Calculations on Bi1 Sb1 Se4 Sn1 [R3m] (-1% uniaxial strain along [0001]) with r2SCAN meta-GGA yield a cell length a of 4.107 Å, a lattice parameter c of 39.16 Å, a calculated density of 6.664 g/cm3, an average nearest-neighbor distance of 2.836 Å, a d_min(Se–first shell) of 2.802 Å and a d_max from Se to its first coordination shell of 3.457 Å.

With r2SCAN meta-GGA, we obtain for C2 Ta1 W1 [Pmm2] a cell length a of 2.857 Å, a b-axis length of 2.979 Å, a lattice parameter c of 5.160 Å, a calculated density of 14.70 g/cm3, an average nearest-neighbor distance of 2.216 Å and a d_min(C–first shell) of 2.195 Å.